Simulation summary

1. Fe2Co5Ni in I4/mmm, neutral Ni-on-Co antisite (next to 8 Co and 4 Fe), 32-atom cell: DFT-PBEsol cell spin magnetic moment 53.41 μ_B, highest spin magnetic moment among all atomic sites 2.569 μ_B
2. orthorhombic CsRbAuP in Amm2, #38, Ge(P) (6-fold site), 1-in-8 replacement: DFT-r2SCAN cell spin magnetic moment 1 μ_B, highest spin magnetic moment among all atomic sites 0.243 μ_B
3. orthorhombic Pb4F7I in Cmcm, #63, neutral Vac(Pb) (4-fold site), 24-atom simulation cell: r2SCAN+rVV10 (remark: doubtful: the moment doesn't fit the electron count, so bands are partly filled on this k-mesh) cell spin magnetic moment 1.125 μ_B, highest spin magnetic moment among all atomic sites 0.376 μ_B
4. tetragonal Ag2ZnSnS4 in I-42m, #121, Cr(Ag), x_Cr = 10%: DFT-PBEsol (remark: doubtful: the moment doesn't fit the electron count, so bands are partly filled on this k-mesh) cell spin magnetic moment 4.75 μ_B, highest spin magnetic moment among all atomic sites 3.408 μ_B
5. rhombohedral Sc2ZnO4 in R3m, #160, neutral Zn(Sc) (4-fold site), 28-atom simulation cell: DFT-r2SCAN cell spin magnetic moment 1 μ_B, highest spin magnetic moment among all atomic sites 0.125 μ_B
6. hexagonal AlSe in P6_3mc, #186, Br(Se) (site 4 of 4), 1-in-24 replacement: r2SCAN+D3(BJ) (remark: doubtful) cell spin magnetic moment 0.375 μ_B, highest spin magnetic moment among all atomic sites 0.015 μ_B
7. YAlO3 in Pnma, Ti substituting for Al, 1 in 8: DFT-PBEsol cell spin magnetic moment 1 μ_B, highest spin magnetic moment among all atomic sites 0.624 μ_B
8. orthorhombic Na3POS3 in Cmc2_1, #36, neutral P(i), 32-atom simulation cell: DFT-PBEsol cell spin magnetic moment 1 μ_B, highest spin magnetic moment among all atomic sites 0.231 μ_B
9. Ge3SiC4 in P-6m2, neutral Si vacancy, 32-atom cell: r2SCAN+D3(BJ) cell spin magnetic moment 0.000 μ_B, highest spin magnetic moment among all atomic sites 0.000 μ_B
10. Cs2CuAuCl6 in I4/mmm, Se substituting for Cl (next to 1 Au), 1 in 18: DFT (LDA) cell spin magnetic moment 1 μ_B, highest spin magnetic moment among all atomic sites 0.331 μ_B
11. CuC4N2H4Cl2, Cd(Cu) in a sheet, 1-in-4 replacement: DFT-PBEsol (remark: doubtful: two programs disagree under PBEsol) cell spin magnetic moment 1 μ_B, highest spin magnetic moment among all atomic sites 0.537 μ_B
12. cubic LiTiIrSi in F-43m, #216, neutral Vac(Si), 64-atom simulation cell: DFT-r2SCAN cell spin magnetic moment 2 μ_B, highest spin magnetic moment among all atomic sites 0.150 μ_B
13. tetragonal MgZn6O7 in I-4m2, #119, Fe(Zn) (site 3 of 3), x_Fe = 8.33%: DFT-PBEsol (remark: doubtful: the moment doesn't fit the electron count, so bands are partly filled on this k-mesh) cell spin magnetic moment 4.236 μ_B, highest spin magnetic moment among all atomic sites 3.402 μ_B
14. zinc-blende AlAs in F-43m, Fe substituting for Al, 1 in 27: DFT-PBEsol cell spin magnetic moment 4.998 μ_B, highest spin magnetic moment among all atomic sites 3.268 μ_B
15. Mn2Cl2BrI in Cm, Cu substituting for Mn (next to 3 Br and 3 Cl), 1 in 8: SOGGA (remark: doubtful: the moment doesn't fit the electron count, so bands are partly filled on this k-mesh) cell spin magnetic moment 4.278 μ_B, highest spin magnetic moment among all atomic sites 4.409 μ_B
16. rhombohedral Hg2Zn3S3Se2 in R3m, #160, neutral Zn(i), 40-atom simulation cell: r2SCAN+D3(BJ) cell spin magnetic moment 0.000 μ_B, highest spin magnetic moment among all atomic sites 0.000 μ_B
17. zincblende CdS in F-43m, #216, Pd(Cd), 1-in-16 replacement: DFT (LDA) cell spin magnetic moment 2 μ_B, highest spin magnetic moment among all atomic sites 0.856 μ_B
18. ZnO2 in Pa-3, Cu substituting for Zn, 1 in 16: r2SCAN+D4 cell spin magnetic moment 1 μ_B, highest spin magnetic moment among all atomic sites 0.601 μ_B
19. La4Ti3O12 in R-3, Mo substituting for Ti (site 2 of 2), 1 in 6: DFT-r2SCAN cell spin magnetic moment 2 μ_B
20. hexagonal AuRhO2 in P6_3/mmc, #194, neutral Au(Rh), 32-atom simulation cell: DFT-r2SCAN (remark: doubtful: the moment doesn't fit the electron count, so bands are partly filled on this k-mesh) cell spin magnetic moment 1.754 μ_B, highest spin magnetic moment among all atomic sites 0.734 μ_B
21. PbTi3O7 in P21/m, Sc substituting for Ti (site 3 of 3), 1 in 12: r2SCAN+rVV10 (remark: doubtful: the moment doesn't fit the electron count, so bands are partly filled on this k-mesh) cell spin magnetic moment 0.581 μ_B, highest spin magnetic moment among all atomic sites 0.070 μ_B
22. tetragonal LiAgSO4 in I-4, #82, Mn(Ag), 1-in-5 replacement: LDA+U (remark: doubtful: the moment doesn't fit the electron count, so bands are partly filled on this k-mesh) cell spin magnetic moment 5.002 μ_B, highest spin magnetic moment among all atomic sites 4.657 μ_B
23. PbSe2 in I4/mcm, C substituting for Se, 6.25% C: DFT-r2SCAN cell spin magnetic moment 1.926 μ_B, highest spin magnetic moment among all atomic sites 0.534 μ_B
24. PbFCl-type CaHCl, neutral Vac(H), 48-atom simulation cell: DFT-PBEsol cell spin magnetic moment 1 μ_B, highest spin magnetic moment among all atomic sites 0.051 μ_B
25. Cs2BrClF2 in I4mm, neutral F vacancy (next to 1 Cl and 5 Cs), 30-atom cell: DFT-r2SCAN cell spin magnetic moment 1 μ_B, highest spin magnetic moment among all atomic sites 0.555 μ_B
26. BaEuFe2O5 in P4/mmm, neutral Fe vacancy, 36-atom cell: DFT-HSE06 (remark: not the ground state) cell spin magnetic moment 54 μ_B, highest spin magnetic moment among all atomic sites 5.988 μ_B
27. delafossite AgInO2 in R-3m, #166, Re(In), 1-in-7 replacement: PBEsol+SOC (remark: doubtful: the moment doesn't fit the electron count, so bands are partly filled on this k-mesh) cell spin magnetic moment 2.887 μ_B, highest spin magnetic moment among all atomic sites 2.157 μ_B, magnitude of the largest atomic orbital magnetic moment 0.104 μ_B
28. CuSbSe in P213, Mn substituting for Cu, 12.5% Mn: HISS cell spin magnetic moment 2.678 μ_B, highest spin magnetic moment among all atomic sites 3.704 μ_B
29. cubic Ca4Al6O13 in I-43m, #217, Ti(Al), 1-in-12 replacement: DFT-r2SCAN cell spin magnetic moment 0.925 μ_B, highest spin magnetic moment among all atomic sites 0.805 μ_B
30. HgMnF6 in R-3, neutral H interstitial, 32-atom cell: DFT (LDA) cell spin magnetic moment 13 μ_B, highest spin magnetic moment among all atomic sites 3.772 μ_B
31. trigonal FeAlF6 in P-31c, #163, neutral Fe(Al), 48-atom simulation cell: HLE16 cell spin magnetic moment 35 μ_B, highest spin magnetic moment among all atomic sites 4.214 μ_B
32. triclinic Y2C3N6 in P-1, #2, Pd(Y), 1-in-6 replacement: DFT-r2SCAN cell spin magnetic moment 0.999 μ_B, highest spin magnetic moment among all atomic sites 0.570 μ_B